Calculated properties

isolated Mn atom on a suspended pristine 1H-MoTe₂ monolayer; r2SCAN+rVV10 (remark: not checked against measurements; a trap on the path costs more to leave); permeation barrier across the sheet, referenced to the landing site 1.03 eV
one Sb atom on a free-standing octahedral (1T) PtSe₂ monolayer missing one Se atom from its upper face; RPBE on r2SCAN+rVV10 geometries (remark: not checked against measurements; may not be converged); penetration barrier from above, relative to the landing site 2.80 eV; ΔE‡ for upward passage through the sheet, relative to the landing site on the lower face 1.09 eV
one Mn atom on free-standing monolayer 1T-PtS2 with two S vacancies, one in each face and as close as they can be; RPBE on r2SCAN+rVV10 geometries (remark: not checked against measurements; the empty opening is metastable; a trap on the path costs more to leave; leaving the opening costs more); permeation barrier across the sheet, referenced to the landing site 0.94 eV
lone titanium atom on a free-standing one-layer 1H-WS₂ membrane with one missing S atom in the top face; rev-vdW-DF2 on r2SCAN+rVV10 geometries (remark: not checked against measurements); penetration barrier from above, relative to the landing site 4.70 eV; ΔE‡ for upward passage through the sheet, relative to the landing site on the lower face 2.16 eV
K single atom on pristine 1T-phase PtS₂ monolayer, free-standing; r2SCAN+rVV10 (remark: not checked against measurements; assumes that the spin changes freely); permeation barrier across the sheet, referenced to the landing site 6.47 eV
Y single atom on pristine 1T-phase TiS₂ monolayer, free-standing; HSE06+rVV10 on r2SCAN+rVV10 geometries (remark: not checked against measurements); permeation barrier across the sheet, referenced to the landing site 3.01 eV
single V atom on free-standing ML 1H-NbS₂ with one empty S column; rev-vdW-DF2 (remark: not checked against measurements); permeation barrier across the sheet, referenced to the landing site 1.83 eV
one Cu atom on free-standing graphene with a six-atom hole (one ring) whose 6 rim atoms each carry one F; HSE06+rVV10 on r2SCAN+rVV10 geometries (remark: not checked against measurements; a trap on the path costs more to leave); permeation barrier across the sheet, referenced to the landing site 1.15 eV
Co adatom on free-standing graphene with a F-passivated six-atom pore (one ring missing), one F on each of the 6 rim atoms; r2SCAN+rVV10 (remark: not checked against measurements; a trap on the path costs more to leave); permeation barrier across the sheet, referenced to the landing site 0.69 eV
single Ta atom on free-standing monolayer 1H-MoTe₂ with a single Mo vacancy; rev-vdW-DF2 on r2SCAN+rVV10 geometries (remark: not checked against measurements; a trap on the path costs more to leave; leaving the opening costs more); permeation barrier across the sheet, referenced to the landing site 0.09 eV
one Mn atom on free-standing pristine monolayer 1T-HfSe2; r2SCAN+rVV10 (remark: not checked against measurements); permeation barrier across the sheet, referenced to the landing site 2.15 eV
single Mo atom on free-standing 1H-MoS₂ monolayer with a double O_S substitution at one S column; r2SCAN+rVV10 (remark: not checked against measurements; a trap on the path costs more to leave; assumes that the spin changes freely); permeation barrier across the sheet, referenced to the landing site 2.35 eV